Computed values

* K₃BaSbTe in Pmmn, no. 59: r2SCAN+rVV10, Reuss's bound at 300 K Reuss bulk modulus at 300 K from dispersion-corrected r2SCAN 18.7 GPa